Computed values

Task: estimate the DFT-PBEsol result for NbAl (space group P-6m2).
Answer: atomic volume 16.9 Å³ per atom

Task: estimate the DFT-PBEsol result for Pb5S4Te (space group #12) (remark: without LO-TO splitting).
Answer: highest phonon wavenumber at q = 0 (without LO–TO splitting) 215 cm⁻¹

Task: estimate the DFT-r2SCAN result for Sc6Co2NiPt3 (space group #107) (remark: doubtful).
Answer: atomic volume 16.7 Å³ per atom

Q: What does HISS give for PtPd2Al (space group I4/mcm)?
A: The atomic volume is 14.4 Å³ per atom.